PET-OMat-S (machine-learned potential) predicts that a neutral vacancy on the rhodium sublattice in MgRhCo2C (magnesium rhodium cobalt carbide) in P4/mmm (relative to the pure elements, supercell of 30 atoms) has an E_f of 1.04 eV.

PET-OMAD-S (machine-learned potential) predicts that a neutral In vacancy (13-fold site) in In2Al in Fddd (36-atom cell, In-rich) has an E_f of 0.58 eV.

DFT-HSE06 gives a neutral vacancy on the germanium sublattice in Cu2HgGeSe2Te2 in Fmm2 (relative to the pure elements, supercell of 32 atoms) (remark: doubtful: it includes the strain energy of another functional's geometry) an E_f of 3.05 eV.

DFT-PBEsol gives a neutral vacancy on the tellurium sublattice (next to 1 Cr, 1 Sn and 2 V) in V3CrSnTe8 (vanadium chromium tin telluride) in R3m (relative to the pure elements, supercell of 26 atoms) an E_f of 1.42 eV.

PET-OMAD-S (machine-learned potential) gives a neutral tin antisite on the selenium site (site 1 of 8) in Sn2Pt3S2Se8 in P3m1 (relative to the pure elements, supercell of 45 atoms) (remark: doubtful: it includes the strain energy of another functional's geometry) an E_f of 0.88 eV.

GAM gives a neutral hydrogen interstitial in intermetallic Ta4Al5 in I4/mmm (27-atom host supercell, Ta-rich regime) (remark: doubtful: it includes the strain energy of another functional's geometry) an E_f of 0.57 eV.

DFT-HSE06 predicts that a neutral vacancy on the silicon sublattice (site 4 of 6) in Si3Ge2Sn in P1 (relative to the pure elements, supercell of 48 atoms) (remark: doubtful: it includes the strain energy of another functional's geometry) has an E_f of 2.07 eV.

DFT-PBEsol gives a neutral native gallium interstitial in intermetallic Mg3Y3Au2Ga in P-62m (relative to the pure elements, supercell of 27 atoms) an E_f of 1.13 eV.

DFT-PBEsol gives a neutral vacancy on the nitrogen sublattice (site 1 of 2) in TaWN (tantalum tungsten nitride) in P31m (relative to the pure elements, supercell of 27 atoms) an E_f of 1.77 eV.

N12 predicts that a neutral vacancy on the copper sublattice in intermetallic Ti2MoCu in Fm-3m (relative to the pure elements, supercell of 32 atoms) (remark: doubtful: it includes the strain energy of another functional's geometry) has an E_f of 1.95 eV.

DFT-r2SCAN predicts that a neutral Zr vacancy in ZrCoPt2 in P4/mmm (32-atom cell, from the pure elements) has an E_f of 3.71 eV.

r2SCAN+SOC gives a neutral Sn vacancy (4-fold site) in Sr2AuZn4Sn3 in P-4m2 (30-atom cell, from the pure elements) (remark: doubtful: it includes the strain energy of another functional's geometry) an E_f of 1.33 eV.

SOGGA11 predicts that a neutral vacancy on the barium sublattice in CsBa2Nb3O10 (cesium barium niobium oxide) in P4/mmm (relative to the pure elements, supercell of 32 atoms) (remark: doubtful: it includes the strain energy of another functional's geometry) has an E_f of 7.75 eV.

rMS-RPBEl predicts that a neutral gallium antisite on the bismuth site in BiGaSnTe (bismuth gallium tin telluride) in R3m (relative to the pure elements, supercell of 28 atoms) (remark: doubtful: it includes the strain energy of another functional's geometry) has an E_f of 0.52 eV.

DFT-PBEsol gives a neutral Se vacancy (next to 1 Cd and 3 Mg) in MgCd2Zn2Se5 in R3m (40-atom cell, from the pure elements) an E_f of 3.24 eV.

DFT-PBEsol predicts that a neutral Cu-on-Co antisite in CoNi3Cu4 in P4mm (32-atom cell, from the pure elements) has an E_f of -0.22 eV.

PET-OMat-S (machine-learned potential) gives a neutral lanthanum antisite on the ruthenium site (next to 3 In and 6 La) in intermetallic LaRuIn in P31m (relative to the pure elements, supercell of 27 atoms) an E_f of 1.17 eV.

DFT-PBEsol gives a neutral vacancy on the silver sublattice in intermetallic CoNi2AgAl4 in P4/mmm (relative to the pure elements, supercell of 32 atoms) an E_f of 0.24 eV.

DFT-HSE06 gives a neutral vacancy on the molybdenum sublattice in TaMo2Si6 (tantalum molybdenum silicide) in C222 (relative to the pure elements, supercell of 36 atoms) (remark: doubtful: it includes the strain energy of another functional's geometry) an E_f of 3.54 eV.

r2SCAN+D3(BJ) predicts that a neutral vacancy on the gallium sublattice (site 1 of 2) in Zn3Ga2Ge3N8 in P-4 (relative to the pure elements, supercell of 32 atoms) has an E_f of 7.65 eV.

DFT-HSE06 gives a neutral rhodium antisite on the yttrium site in Y2Rh3Si (yttrium rhodium silicide) in P63/mmc (relative to the pure elements, supercell of 36 atoms) (remark: doubtful: it includes the strain energy of another functional's geometry) an E_f of 1.66 eV.

optB86b-vdW predicts that a neutral vacancy on the selenium sublattice in Pd2AgSe4 (palladium silver selenide) in Fd-3m (relative to the pure elements, supercell of 56 atoms) (remark: doubtful: it includes the strain energy of another functional's geometry) has an E_f of 1.36 eV.

PET-OMat-S (machine-learned potential) gives a neutral magnesium antisite on the platinum site in intermetallic SrMgPt2Sn in I-4m2 (relative to the pure elements, supercell of 25 atoms) an E_f of 1.80 eV.

DFT (LDA) gives a neutral vacancy on the selenium sublattice (site 1 of 2) in RbCrSe2 (rubidium chromium selenide) in R3m (relative to the pure elements, supercell of 28 atoms) (remark: doubtful: it includes the strain energy of another functional's geometry) an E_f of 3.27 eV.